PBE+D3(BJ) predicts that As₂S₃ in P2₁/c has a formation energy from the elements of -0.2 eV per atom. In the lab, it shows a formation enthalpy of -85.8 kJ/mol (α, orpiment, 298.15 K).
PBE predicts that SnPbFeTaO₆ in F-43m (remark: not the ground state; doubtful: it includes the strain energy of another functional's geometry) has a formation energy from the elements of -1.6 eV per atom.
rSCAN predicts that InGaAlSb₂As in Pm (remark: doubtful: it includes the strain energy of another functional's geometry) has a formation energy from the elements of -0.3 eV per atom.
PBEsol gives In₂GaAl₃Sb₅As in Cm a formation energy from the elements of -0.1 eV per atom.
MACE-MPA-0 (machine-learned potential) gives MnFePdSi in F-43m a formation energy from the elements of -0.3 eV per atom.
PET-OMat-S (machine-learned potential) gives Pd3Li in Pm-3m a formation energy from the elements of -0.3 eV per atom.
PET-OMat-S (machine-learned potential) gives WMo₂C₃ in Cm a formation energy from the elements of -0.2 eV per atom.
r2SCAN+rVV10 predicts that InAl₃AsBi₃ in Cm (remark: doubtful: it includes the strain energy of another functional's geometry) has a formation energy from the elements of -0.1 eV per atom.
PBE predicts that PdPtSe₂S₂ in P-1 (remark: doubtful: it includes the strain energy of another functional's geometry) has a formation energy from the elements of -0.3 eV per atom.
r2SCAN+rVV10 predicts that alpha-quartz SiO₂ (remark: doubtful: it includes the strain energy of another functional's geometry) has a formation energy from the elements of -3.1 eV per atom. Experiment gives SiO2 (P3121) a formation enthalpy of -3.1471 eV/atom (alpha quartz).
PBE gives Sn₃GeSi₈ in Cm (remark: doubtful: it includes the strain energy of another functional's geometry) a formation energy from the elements of 0.1 eV per atom.
PBE gives MgSiN₂ in R-3m (remark: doubtful: it includes the strain energy of another functional's geometry) a formation energy from the elements of -0.8 eV per atom.
r2SCAN predicts that VFe₂Co in P4/mmm (remark: doubtful: it includes the strain energy of another functional's geometry) has a formation energy from the elements of -0.1 eV per atom.
LDA gives Y₂Sc₂InN₅ in R3m (remark: doubtful: it includes the strain energy of another functional's geometry) a formation energy from the elements of -1.9 eV per atom.
r2SCAN+D3(BJ) gives ordered Cd₀.₅Zn₀.₅O in Pmc2₁ (remark: doubtful: it includes the strain energy of another functional's geometry) a formation energy from the elements of -1.4 eV per atom.
LDA gives a sheet of V2PAsS6 in Cm (1 layer) (remark: doubtful: it includes the strain energy of another functional's geometry) a formation energy from the elements of -0.6 eV per atom.